1. a single Ir adatom on Cu(110) under 3% of biaxial compression: r2SCAN+rVV10 (remark: the adatom is metastable, as it's lower once it enters or rearranges the surface; the adatom is partly embedded, or the surface buckles under it) shortest interatomic distance to Cu at the equilibrium adsorption site (lowest in energy) 2.41 Å, height h at the preferred adsorption site, above the top atom of the clean surface 0.63 Å, Bader charge in the most favourable adsorption site -0.61 e, adatom local spin magnetic moment, magnitude, by Hirshfeld analysis at the energetically most favorable site 0.00 Bohr magnetons